Simulation summary

Formula  Symmetry  Case  Method  Remark  Result  experiment
ordered ScTe$_{0.5}$Se$_{0.5}$  P4/mmm, No. 123  -  DFT-r2SCAN  -  volume 23.2 Å³/atom  -
Al$_6$N$_4$PAs  P3m1, No. 156  -  rSCAN  -  density of states within about 0.4 eV of the Fermi level 0.077 states/eV per atom  -
L10 FeNi  P4/mmm  at 2 GPa  EAM (force field)  -  lowest optical phonon at the zone centre (negative if imaginary) 384.2 cm⁻¹  -
Mn$_4$Cu$_3$Al  Immm, No. 71  -  DFT-PBEsol  -  energy of formation 0.04 eV/atom  -
Pt$_2$NiCuAl$_6$  Amm2, No. 38  -  LAK  -  density of states within about 0.2 eV of the Fermi level 0.218 states/eV per atom  -
magnesium orthogermanate  Fd$\bar{3}$m, No. 227  under 10 GPa pressure  WC  -  calculated smallest direct gap 3.772 eV  Mg2GeO4 (spinel, Fd-3m): optical gap = 5.1 eV (film, spectroscopic ellipsometry)
Sn$_{13}$C  I$\bar{4}$m2, No. 119  -  PET-OMat-S (machine-learned potential)  -  bulk modulus 39 GPa  -
CaMg6Pr  P-6m2  -  DFT-PBEsol  -  density 2.605 g/cm³; mean distance to the nearest neighbour 3.243 Å; lattice constant a 6.779 Å; lattice constant c 5.233 Å; mean distance from the Pr site to its 12 nearest neighbours 3.341 Å  -
Ca$_2$Al$_2$Te$_5$  P$\bar{3}$m1, No. 164  -  rev-vdW-DF2  -  lowest optical phonon at the zone centre (negative if imaginary) 26.83 cm⁻¹  -
Zn$_3$AsCl$_3$  Pm, No. 6  -  PET-OMAD-S (machine-learned potential)  -  lowest optical phonon at the zone centre (negative if imaginary) 45.64 cm⁻¹  -
Ga$_2$CS  I$\bar{4}$2d, No. 122  -  DFT-HSE06  -  volume 15.8 Å³/atom  -
CdAl$_2$B$_6$  P6/mmm, No. 191  -  DFT (LDA)  -  bulk modulus 188 GPa  -
BaTa4C6  P4/mmm  +1% uniaxial strain along [110]  DFT-PBEsol  -  volume 14.8 Å³/atom  -
TlGaF6  R-3  +1.5% biaxial strain in the (0001) plane  optB88-vdW  -  mean electron mass 0.63 m_e  -
Ti$_2$MoSe$_2$Te$_4$  P3m1, No. 156  -  DFT-PBEsol  -  density of states within about 0.2 eV of the Fermi level 0.554 states/eV per atom  -
Mg4Rh2PtAu  R-3m  -  PET-OMAD-S (machine-learned potential)  without LO-TO splitting  top optical phonon 316 cm-1  -
Nb$_3$MoRu$_2$  P4/mmm, No. 123  -2% (001) biaxial strain  DFT-r2SCAN  -  strain normal to the (001) plane 1.847 %  -
Y$_3$Pd$_4$As$_4$  Immm, No. 71  -  DFT-HSE06  -  density of states within about 0.4 eV of the Fermi level 0.265 states/eV per atom  -
tungsten(VI) oxytetrachloride  I4, No. 79  -  r2SCAN+rVV10  -  calculated band gap 2.13 eV  -
TiZr3S4Se4  P3m1  -  rVV10  -  elastic constant C33 35.56 GPa; elastic constant C44 4.16 GPa; Poisson's ratio (Hill average) 0.332  -
Sn$_5$PbSe$_8$  C2/m, No. 12  -  DFT (LDA)  -  density of states within about 0.4 eV of the Fermi level 0.477 states/eV per atom  -
FeMnAl2  P4/mmm  -  DFT (LDA)  doubtful: it includes the strain energy of another functional's geometry  energy of formation -0.30 eV/atom  -
Y$_6$PbGe$_3$Si$_4$  P1, No. 1  -  MACE-MPA-0 (machine-learned potential)  -  volume 22.5 Å³/atom  -
FeGaO4  I41md  -0.8% biaxial strain in the (001) plane  DFT-HSE06  -  calculated band gap 0.69 eV  -